First-principles data

tetragonal BTO (space group #99), +1% uniaxial deformation along [100]; optB86b-vdW; me* 0.63 m0; vs measured: unstrained BaTiO3 (P4mm): electron mass 6.5 m_e
vanadium tantalum germanide (VTaGe₄) (space group #26); rSCAN; atomic volume 16.0 Å³/atom
Mn-Fe compound MnFe₇ (space group #65); SevenNet-l3i5 (machine-learned potential) (remark: without LO-TO splitting); highest-frequency Γ mode without LO–TO splitting 279 cm^-1
Cd3Zn5S8 (space group P3m1), +1% uniaxial strain along [1-100]; HSEsol; calculated electronic band gap 2.19 eV
tin molybdenum selenide (SnMoSe₄) (space group #10); r2SCAN+rVV10; atomic volume 23.8 Å³/atom
C1 Si3 (space group #156); DFT (LDA); calculated electronic band gap 0.00 eV
Sr-Zr-Fe compound SrZrFe₄ (space group #216), spin-unpolarized; DFT-PBEsol (remark: doubtful: it includes the strain energy of another functional's geometry); ΔE relative to the FM-initialized calculation 191.3 meV per Fe atom
ordered In₀.₇₅Ga₀.₂₅N (space group #156); optB88-vdW; atomic volume 15.3 Å³/atom
HfTiS4 (space group P-3m1); PBE+D3(BJ) (remark: without LO-TO splitting); highest-frequency Γ mode without LO–TO splitting 358 cm^-1
manganese cobalt sulfide (MnCoS) (space group #216); DFT-PBE; electronic density of states near the Fermi level (within about 0.2 eV) 0.706 states/eV per atom; average electron speed at the Fermi level 2.225 10⁵ m/s; spin polarization near EF 97.76 %; maximum local spin moment 3.319 μB
Ti-Nb-Ru compound TiNbRu₂ (space group #225); DFT (r2SCAN); average electron speed at the Fermi level 3.524 10⁵ m/s; VRH shear modulus G 79.05 GPa; modulus of elasticity (Hill average) 213.8 GPa; elastic modulus C11 334.5 GPa; elastic modulus C12 195.0 GPa; elastic modulus C44 85.93 GPa
BiGaO3 (space group P63/mmc), at 3 GPa; HSE06@PBE; calculated lowest direct bandgap 3.006 eV
scandium indium nitride (Sc₄In₃N₇) (space group #166), ordering with R3̄m symmetry, 43% of pairs unlike; WC; calculated electronic band gap 1.23 eV
gadolinium lanthanum oxide (GdLaO₃) (space group #156); DFT-PBEsol; mass density 7.662 g/cm³; mean NN distance 2.335 Å; unit-cell parameter a 3.810 Å; length of lattice vector c 5.932 Å; average distance from the La site to its 4 nearest neighbors 2.380 Å
gamma-gallium(II) selenide (space group #160); PBE+D3; directional harmonic mean hole mass ⟨1/mh*⟩⁻¹ 0.216 m0; vs measured: GaSe (phase not stated): hole mass 0.5 m_e (density-of-states, approximate value, p-type, Hall constant)
ordered Ge₀.₅Si₀.₅O₂ (space group #216); SevenNet-l3i5+D3(BJ) (machine-learned potential); formation energy per atom -2.13 eV/atom
Hg2 Mg1 Se1 Te2 (space group #156), in the MgCd₂SeTe₂ lattice; DFT (r2SCAN); calculated electronic band gap 0.00 eV
ZnCdGa4O8 (space group F-43m), -4.5% biaxial strain in the (001) plane; DFT-PBEsol; atomic volume 10.6 Å³/atom
corundum-type titanium sesquioxide (space group #167), under biaxial strain of +2% in the (101̄0) plane; DFT-PBE; calculated electronic band gap 0.00 eV; vs measured: unstrained Ti2O3 (R-3c): band gap 0.1 eV
ordered Hf₀.₅Ti₀.₅O₂ (space group #31), under biaxial strain of -1.2% in the (010) plane; DFT-PBEsol (remark: doubtful); energy relative to the unstrained structure 3.329 meV per atom
Mo1 S2 Se2 Ta1 (space group #156); PBE+D3(BJ); atomic volume 19.3 Å³/atom
ordered Mg₀.₅Zn₀.₅O (space group #166), -2.25% strain along the [0001] axis, no transverse cell relaxation; rigid-ion Morse (force field); energy relative to the unstrained structure 4.967 meV per atom; uniaxial stress (tension positive) -7.701 GPa
Fe-Co-Ga compound FeCoGa₂ (space group #26); SevenNet-0 (machine-learned potential); bulk modulus 104 GPa
As1 F1 Zn2 (space group #160), at 5 GPa; DFT (r2SCAN); atomic volume 15.3 Å³/atom